At the r²SCAN level, the (010) surface of HgGeSe [P21/m] (4.0 Å film) shows an ionization potential of 5.13 eV.